Formula & Case & Functional & Remark & Initial-state Zn 1s binding-energy shift (relative to its element's mean in the defect-free film) [eV] & Initial-state Zn 1s binding-energy shift (relative to the same atom without the defect) [eV] \\
\hline
amorphous In-Ga-Zn oxide (In:Ga:Zn = 2:1:3) & Zn atom (bonded to 4 O; to 5 O without the defect; 3.74 Å from the defect) at interstitial H (charge -1; as H on metal; nearest metals Zn at 1.6 Å, Zn at 1.7 Å, Ga at 2.5 Å, Zn at 2.5 Å and Ga at 3.0 Å) & r2SCAN & not checked against measurements; a learned potential made the glass; usually not the lowest form at this charge; without the cell's charged background, about 0.2 eV higher per unit of positive charge; with the core hole its sign may differ & -0.13 & 0.11 \\
non-crystalline In-Zn oxide of metal composition In:Zn = 2:1 & Zn atom (bonded to 4 O; 3.92 Å from the defect) at an O vacancy (charge +2; the missing O was bonded to 4 In and 1 Zn; nearest metals In at 2.3 Å, In at 2.3 Å, Zn at 2.4 Å, In at 2.4 Å and In at 2.5 Å) & r2SCAN & not checked against measurements; a learned potential made the glass; without the cell's charged background, about 0.2 eV higher per unit of positive charge; with the core hole its sign may differ & -0.15 & -0.17 \\